G0W0@ωB97X-D3(BJ)//ωB97X-D3(BJ) predicts that gaseous ZnMe(CH2SiMe3) (name: methyl(trimethylsilylmethyl)zinc) (remark: not checked against measurements) has a BE of occupied level 8 (levels counted from the highest, degeneracies grouped) of 14.3 eV, a BE of occupied level 9 (levels counted from the highest, degeneracies grouped) of 15.3 eV, a BE of occupied level 10 (levels counted from the highest, degeneracies grouped) of 16.5 eV, a BE of occupied level 11 (levels counted from the highest, degeneracies grouped) of 16.6 eV, a BE of occupied level 12 (levels counted from the highest, degeneracies grouped) of 21.0 eV and a BE of occupied level 13 (levels counted from the highest, degeneracies grouped) of 21.6 eV. G0W0@ωB97X-D3(BJ)//ωB97X-D3(BJ) gives gaseous SbH2(SMe) (name: dihydrido(methanethiolato)antimony) (remark: not checked against measurements) a BE of occupied level 8 (levels counted from the highest, degeneracies grouped) of 20.6 eV and a BE of occupied level 9 (levels counted from the highest, degeneracies grouped) of 24.2 eV. G0W0@ωB97X-D3(BJ)//ωB97X-D3(BJ) gives gaseous InHMeCl (name: chlorohydrido(methyl)indium) (remark: not checked against measurements) a BE of occupied level 8 (levels counted from the highest, degeneracies grouped) of 23.6 eV, a BE of occupied level 9 (levels counted from the highest, degeneracies grouped) of 25.1 eV and a BE of occupied level 10 (levels counted from the highest, degeneracies grouped) of 25.3 eV. G0W0@ωB97X-D3(BJ)//ωB97X-D3(BJ) gives gaseous AlMe2(StBu) (name: (tert-butanethiolato)dimethylaluminium) (remark: not checked against measurements) a BE of occupied level 8 (levels counted from the highest, degeneracies grouped) of 13.7 eV, a BE of occupied level 9 (levels counted from the highest, degeneracies grouped) of 14.1 eV, a BE of occupied level 10 (levels counted from the highest, degeneracies grouped) of 15.3 eV, a BE of occupied level 11 (levels counted from the highest, degeneracies grouped) of 15.6 eV, a BE of occupied level 12 (levels counted from the highest, degeneracies grouped) of 17.8 eV and a BE of occupied level 13 (levels counted from the highest, degeneracies grouped) of 21.6 eV. G0W0@ωB97X-D3(BJ)//ωB97X-D3(BJ) predicts that gaseous GaCl2(NSi2H6) (name: dichloro(disilylamido)gallium) (remark: not checked against measurements) has a BE of occupied level 8 (levels counted from the highest, degeneracies grouped) of 13.0 eV, a BE of occupied level 9 (levels counted from the highest, degeneracies grouped) of 13.8 eV, a BE of occupied level 10 (levels counted from the highest, degeneracies grouped) of 14.1 eV, a BE of occupied level 11 (levels counted from the highest, degeneracies grouped) of 14.2 eV, a BE of occupied level 12 (levels counted from the highest, degeneracies grouped) of 15.9 eV and a BE of occupied level 13 (levels counted from the highest, degeneracies grouped) of 17.8 eV. G0W0@ωB97X-D3(BJ)//ωB97X-D3(BJ) predicts that gaseous ZnMe2(NHMe2) (name: (dimethylamine)dimethylzinc) (remark: not checked against measurements) has a BE of occupied level 8 (levels counted from the highest, degeneracies grouped) of 14.6 eV, a BE of occupied level 9 (levels counted from the highest, degeneracies grouped) of 15.4 eV, a BE of occupied level 10 (levels counted from the highest, degeneracies grouped) of 15.9 eV, a BE of occupied level 11 (levels counted from the highest, degeneracies grouped) of 16.5 eV, a BE of occupied level 12 (levels counted from the highest, degeneracies grouped) of 17.6 eV and a BE of occupied level 13 (levels counted from the highest, degeneracies grouped) of 20.9 eV. G0W0@ωB97X-D3(BJ)//ωB97X-D3(BJ) predicts that gaseous SbHMe2 (name: hydridodimethylantimony) (remark: not checked against measurements) has a BE of occupied level 8 (levels counted from the highest, degeneracies grouped) of 22.8 eV. G0W0@ωB97X-D3(BJ)//ωB97X-D3(BJ) predicts that gaseous [AlMe2Cl]2 (name: chlorodimethylaluminium dimer) (remark: not checked against measurements) has a BE of occupied level 8 (levels counted from the highest, degeneracies grouped) of 13.8 eV, a BE of occupied level 9 (levels counted from the highest, degeneracies grouped) of 14.0 eV, a BE of occupied level 10 (levels counted from the highest, degeneracies grouped) of 14.4 eV, a BE of occupied level 11 (levels counted from the highest, degeneracies grouped) of 15.3 eV, a BE of occupied level 12 (levels counted from the highest, degeneracies grouped) of 21.9 eV and a BE of occupied level 13 (levels counted from the highest, degeneracies grouped) of 25.3 eV.